| Compound | Case | Theory | Remark | Vibrational frequency in the harmonic approximation [1/cm] | Morse estimate of the anharmonic vibrational wave number [1/cm] | Harmonic wavenumber after deuteration (H → D) [1/cm] |
|---|---|---|---|---|---|---|
| pristine Si(001)(2×1) | band of the antisymmetric Si-H stretch of SiH2 bonded to Si (mixed with the Si-H stretch of SiH2 bonded to Ge and Si; one mode per cell) at the reacting site after the step Si2H6(g) → Si2H5* + H* (at the two atoms of one dimer (bare Si and bare Ge)), lateral cell size 2.4 nm² | r2SCAN+rVV10 | the product may have lower forms | 2219 | 2140 | 1603 |